DFT results

InGaZnO₄ in the amorphous phase, O atom (bonded to 2 In and 2 Zn; 3.41 Å from the defect) at interstitial H (charge -1; as a hydroxyl; nearest metals Zn at 2.3 Å, Ga at 2.4 Å, Zn at 2.6 Å, Ga at 2.7 Å and Zn at 2.7 Å); r2SCAN (remark: not checked against measurements; a learned potential made the glass; the structure isn't a minimum in HSE06; it may ionize in a larger cell; metals trap two of the electrons, and in HSE06 such forms are almost never as stable as charge +1; includes a lasting rearrangement of the glass; without the cell's charged background, about 0.2 eV higher per unit of positive charge; with the core hole its sign may differ); O 1s binding energy shift without final-state effects, relative to the O average in the defect-free film 0.52 eV; O 1s BE shift (initial state only, same atom, defective minus pristine) 0.07 eV
intermediate of the gas-phase oxidative addition Ru(acac)2(CO) + H2 → RuH2(acac)2(CO), singlet, with both the old and the new bonds; acac: acetylacetonate; PW6B95-D3(BJ)//ωB97X-D3(BJ) (remark: not checked against measurements); ΔH_298 with respect to the isolated reactants -41.8 kJ/mol
surface reaction Mo(acac)2(ads) + H(ads) → Mo(acac)(ads) + Hacac(ads) on Mo(110), Hacac: acetylacetone (enol), acac: acetylacetonate; r2SCAN+rVV10//rev-vdW-DF2 (remark: this method puts whole depositions too far uphill); reaction energy for separately adsorbed reactants and products 1.68 eV
rearranged F-containing amorphous SiO₂ after adsorption of 1.4 HF/nm², 1.45 nm² cell; r2SCAN+rVV10 (remark: a rebuilt layer, which a real surface needn't reach; from a provisional projection; one patch of a glass that a learned potential made); mean ICOHP in the starting surface of the oxygen–silicon back bonds that remain intact, surface O subsequently bonded to 1 added H -8.94 eV; mean ICOHP of the intact O–Si back bonds after modification, for surface O bonded to 1 added H -9.32 eV
non-crystalline In–Ga–Zn oxide with [In]:[Ga]:[Zn] = 1:1:2, O atom (neighbours Ga at 1.91 Å (which has 3 O), Zn at 2.11 Å (4 O), In at 2.12 Å (5 O), In at 2.31 Å (6 O); 2.36 Å from the defect) at an O vacancy (charge 0; the missing O was bonded to 1 In, 1 Ga and 1 Zn; nearest metals Ga at 1.4 Å, In at 1.8 Å, Zn at 2.4 Å, Zn at 3.2 Å and Zn at 3.3 Å); LAK ΔSCF on r2SCAN geometries (remark: not checked against measurements; a learned potential made the glass); O 1s BE shift vs. mean O BE of the defect-free film -0.65 eV
ruthenium cluster (n = 6) on a bare GaN(101̄0) substrate, lowest form found, unreacted with the surface; PBEsol (remark: the same calculation in r2SCAN+rVV10 missed its lab check; a larger cell may hold a lower, longer shape; the flat form isn't level); cluster binding energy per atom vs. separated adatoms on the surface (positive = bound) 1.99 eV; dissociation energy for loss of one atom as an isolated adatom 2.72 eV; E/atom above the bulk metal 2.12 eV; cohesive energy per atom of the adsorbed cluster, including its bonding to the surface, vs. free atoms (positive = bound) 5.65 eV; binding energy relative to separate adsorbed clusters of 4 and 2 atoms (positive if bound) 2.97 eV; binding energy relative to separate adsorbed clusters of 3 and 3 atoms (positive if bound) 4.92 eV
*HCOOH → *HCOO + *H on Ir(111) predosed with fluorine to 11.6 atoms nm⁻², 1.03 nm² cell; rev-vdW-DF2 (remark: this method missed its lab check on clean surfaces' barriers; the barrier may be too high, as the path starts above the reactants' lowest state); activation energy (Ea) relative to the adsorbed reactant state 1.00 eV; reverse activation energy relative to the separately adsorbed products 1.12 eV; transition-state destabilisation relative to the clean surface, both energies referenced to the gas (positive = less stable) -0.36 eV
Al substituting for Ru at the Σ3 (111)[1-10] symmetric tilt grain boundary in CsCl-type RuAl, one antisite atom per 0.62 nm²; PBEsol (remark: not checked against measurements; the fracture surfaces are metastable); segregation energy at the free surface minus that at the interface per antisite atom (both negative if bound), for the most stable site on either fracture surface -2.16 eV
non-crystalline Al₂O₃ with 7.2 surface OH groups per square nanometer, reaction [C4H9O3P]H* + MoOCl4 → [C4H9O3P]MoOCl3* + HCl at a full inhibitor layer of butylphosphonic acid (bound by BuPO3H2 + OH* → PC4H10O3* + H2O; 5.4 per nm²), 1.11 nm² cell, gas at 10 Pa; transition-state theory on r2SCAN+rVV10 (remark: not checked against measurements; from a constrained structure, not a true saddle; one patch of a glass that a learned potential made; the reference layer relaxed to a lower form; the slab has a lower form; the true top may be higher; with estimated vibrations); activation energy for reaction out of the adsorbed state from the Arrhenius equation at 400 °C 1.21 eV; log10 of the attempt frequency for reaction from the adsorbed state in s⁻¹ at 400 °C 12.3; lg(k/s⁻¹) for the reaction starting from the adsorbed state, 400 °C 3.2; lg of the reactive collision probability at the surface at 400 °C -10.8
OSiO adsorbate on the Al/Ni-terminated NiAl(110) facet; RPBE//rev-vdW-DF2 (remark: the same calculation in rev-vdW-DF2 missed its lab check); energy of formation from H₂O(g), SiH₄(g) and H₂(g) -1.56 eV
tetragonal (P42/nmc) Hf0.5Zr0.5O2 with Sc on 12.5% of the cation sites and Ta on 12.5% of the cation sites, stress-free, one quasi-random Hf12Zr12Sc4Ta4O64 cell; r2SCAN+rVV10; mean Sc charge state from Bader partitioning, positive for electron loss 2.14 e; mean Hf charge state from Bader partitioning, positive for electron loss 2.74 e; mean Zr charge state from Bader partitioning, positive for electron loss 2.69 e; mean Ta charge state from Bader partitioning, positive for electron loss 3.02 e; mean O charge state from Bader partitioning, positive for electron loss -1.34 e
regular In-O bonding site near the all-amorphous interface of Al₂O₃ on InGaZn₄O₇, 2.0 Å into the amorphous InGaZn4O7 from interface 2, total charge 0, reaction: In-O + H2 → In-H + H-O; r2SCAN (remark: one path at one site in one model; not checked against measurements); ETS − EIS 0.78 eV; reverse barrier 0.49 eV; reaction energy 0.29 eV